Sr3PbS (space group Pm-3m) by SOGGA11 → highest zone-centre vibration of the computed cell 248.6 cm⁻¹